Task: estimate the HSE06 on r2SCAN geometries result for a Zn atom (bonded to 4 O; 3.59 Å from the defect) at interstitial H (charge -1; as H on metal; nearest metals Zn at 1.6 Å, Ga at 2.0 Å, Zn at 2.2 Å, Zn at 2.8 Å and Ga at 2.9 Å) in a-InGaZnO$_{4}$ cooled at a rate of 3 × 10¹² K/s (remark: such values missed their lab check; a learned potential made the glass; usually not the lowest form at this charge).
Answer: ⁶⁷Zn NMR quadrupolar coupling parameter C_Q -18.2 MHz